Calculated properties

Q: What does rev-vdW-DF2 give for 3R-niobium diselenide (remark: doubtful: the k-mesh, or the interpolation on it, may be too coarse)?
A: The electronic DOS in a window of about ±0.2 eV centered on the Fermi energy is 0.923 states/eV per atom.

Task: estimate the PBE result for trigonal dimolybdenum carbide (P-3m1).
Answer: electronic DOS in a window of about ±0.2 eV centered on the Fermi energy 0.499 states/eV per atom and mean magnitude of the group velocity on the Fermi surface 6.081 10⁵ m/s

Q: What does PBE give for rock-salt cadmium telluride(110) surface (Fm-3m) (10.7 Å thick)?
A: The electronic DOS in a window of about ±0.2 eV centered on the Fermi energy is 0.360 states/eV per atom.

Task: estimate the PBEsol result for tetragonal C2NTi2V(110) surface (I4mm) (8.4 Å thick).
Answer: electronic DOS in a window of about ±0.2 eV centered on the Fermi energy 0.351 states/eV per atom

Task: estimate the r²SCAN result for orthorhombic CoNi2Si6 (Immm).
Answer: electronic DOS in a window of about ±0.2 eV centered on the Fermi energy 0.118 states/eV per atom

Q: What does PBEsol give for hexagonal CrSn2(0001) surface (P6422) (7.4 Å thick)?
A: The electronic DOS in a window of about ±0.2 eV centered on the Fermi energy is 0.745 states/eV per atom, the spin polarisation of the electronic states near the Fermi level is -2.72 % and the highest spin magnetic moment among all atomic sites is 3.278 μB.

Task: estimate the revPBE result for orthorhombic HfNTi(100) surface (Cmmm) (13.9 Å thick).
Answer: electronic DOS in a window of about ±0.2 eV centered on the Fermi energy 0.582 states/eV per atom

Task: estimate the PBEsol result for orthorhombic GeSiW(100) surface (Ibam) (12.0 Å thick).
Answer: electronic DOS in a window of about ±0.2 eV centered on the Fermi energy 0.668 states/eV per atom

Task: estimate the PBE result for orthorhombic CoCuSi2(010) surface (Pmc21) (11.5 Å thick).
Answer: electronic DOS in a window of about ±0.2 eV centered on the Fermi energy 0.504 states/eV per atom

Task: estimate the PBE result for NaTl-type CdLi(111) surface (Fd-3m) (15.5 Å thick).
Answer: electronic DOS in a window of about ±0.2 eV centered on the Fermi energy 0.364 states/eV per atom

Task: estimate the r²SCAN result for orthorhombic TaW(100) surface (Cmmm) (4.9 Å thick).
Answer: electronic DOS in a window of about ±0.2 eV centered on the Fermi energy 1.234 states/eV per atom

Task: estimate the PW91 result for a (010) slab of GeSiTi (≈8-Å-thick layer with the outermost Ge substituted by C, indices in the ordered crystal's lattice basis).
Answer: electronic DOS in a window of about ±0.2 eV centered on the Fermi energy 0.495 states/eV per atom

Task: estimate the LDA result for the (11-20) surface of MoRu (P-6m2) (8.3 Å film).
Answer: electronic DOS in a window of about ±0.2 eV centered on the Fermi energy 1.028 states/eV per atom

Q: What does PBEsol give for an isolated sheet of orthorhombic ordered NbS1.5Te0.5 (Pmn21) (2-layer stack)?
A: The electronic DOS in a window of about ±0.2 eV centered on the Fermi energy is 0.760 states/eV per atom.

Q: What does PBEsol give for tetragonal CuHfRuTi(110) surface (P4mm) (8.8 Å thick)?
A: The electronic DOS in a window of about ±0.2 eV centered on the Fermi energy is 0.890 states/eV per atom.

Q: What does vdW-DF-cx give for monoclinic Ni5Pd(001) surface (P2/m) (6.1 Å thick)?
A: The electronic DOS in a window of about ±0.2 eV centered on the Fermi energy is 1.914 states/eV per atom, the spin polarisation of the electronic states near the Fermi level is -84.29 % and the highest spin magnetic moment among all atomic sites is 0.742 μB.

Task: estimate the PBEsol result for rhombohedral BaHfO2(11-20) surface (R3m) (7.3 Å thick).
Answer: electronic DOS in a window of about ±0.2 eV centered on the Fermi energy 0.671 states/eV per atom

Q: What does r2SCAN+rVV10 give for monoclinic N6Ti5Zr(100) surface (C2/m) (12.8 Å thick)?
A: The electronic DOS in a window of about ±0.2 eV centered on the Fermi energy is 0.429 states/eV per atom.

Task: estimate the PBE result for rhombohedral C2SiTa(11-20) surface (R3m) (8.0 Å thick).
Answer: electronic DOS in a window of about ±0.2 eV centered on the Fermi energy 0.243 states/eV per atom

Q: What does PBE give for the (010) surface of Ta3Nb (Cmmm) (7.1 Å film)?
A: The electronic DOS in a window of about ±0.2 eV centered on the Fermi energy is 1.347 states/eV per atom.

Q: What does rSCAN give for CaF2-type platinum dialuminide?
A: The electronic DOS in a window of about ±0.2 eV centered on the Fermi energy is 0.378 states/eV per atom and the mean magnitude of the group velocity on the Fermi surface is 10.37 10⁵ m/s.

Task: estimate the PBE result for the (11-20) surface of GeSiCSn (R3m) (5.7 Å film).
Answer: electronic DOS in a window of about ±0.2 eV centered on the Fermi energy 0.479 states/eV per atom

Task: estimate the PBE result for Mo2AsP (Pmn21).
Answer: electronic DOS in a window of about ±0.2 eV centered on the Fermi energy 0.565 states/eV per atom, Voigt–Reuss–Hill shear modulus 97.34 GPa, polycrystalline Young's modulus (Hill) 248.0 GPa, Poisson's ratio ν_H in the Hill approximation 0.274, longitudinal sound velocity v_l (polycrystalline) 6.266 km/s and shear sound speed (polycrystalline) 3.497 km/s

Q: What does PBE give for orthorhombic AuPdSn8 (C222) (remark: doubtful)?
A: The electronic DOS in a window of about ±0.2 eV centered on the Fermi energy is 0.405 states/eV per atom.